Simulation summary

Compound, Symmetry, Functional, Result
Zr4Nb2C3P3, "C2/c, No. 15", r²SCAN, theoretical band gap 0.00 eV
Cs3TbF6, "Fm-3m, No. 225", r²SCAN, Cs 5p electron count per atom (filled states) 5.9; occupied Cs 5p band center relative to the valence band maximum -5.10 eV; Tb 5d electron count per atom (filled states) 1.1; occupied Tb 5d band center relative to the valence band maximum -1.39 eV; F 2p electron count per atom (filled states) 5.7; occupied F 2p band center relative to the valence band maximum -0.81 eV